Computed values

amorphous form of InGaZnO₄, O atom (bonded to 3 In; 3.34 Å from the defect) at an O vacancy (charge 0; the missing O was bonded to 1 In, 1 Ga and 1 Zn; nearest metals Ga at 1.7 Å, Zn at 1.8 Å, In at 2.4 Å, Zn at 3.2 Å and In at 3.4 Å) | DFT (r2SCAN) (remark: not checked against measurements; a learned potential made the glass; with the core hole its sign may differ) | initial-state oxygen 1s core-electron binding energy minus its mean value in the film without defects -0.13 eV | initial-state contribution to the O 1s binding energy shift, referenced to the same atom with no defect present 0.07 eV